DFT results

Task: estimate the HSE03 result for a 2D slab of VSnS4 (vanadium tin sulfide) (remark: doubtful: the run may have ended in a false, metastable or unconverged electronic or spin state).
Answer: max. atomic spin moment m_s 1.257 μB

Task: estimate the LDA result for ZrTi3Si3Ge [Pm] (+1.2% biaxial strain in the (001) plane).
Answer: density of states within about 0.2 eV of the Fermi energy 0.389 states/eV per atom